DFT results

Task: estimate the DFT-r2SCAN result for a Mg-for-Hf substitution (MgHf) in m-HfO2 (charge state +1, 1 unpaired electron).
Answer: separation between magnesium and its 7th closest neighboring oxygen atom 2.40 Å